Calculated properties

At the DFT-r2SCAN level, InPt$_{11}$Ba$_4$ (0001) (space group No. 160) shows an E$_{surf}$ of 0.81 J m⁻².

At the r2SCAN+rVV10 level, BiSrLi (102) (space group No. 62) shows an E$_{surf}$ of 0.73 J m⁻².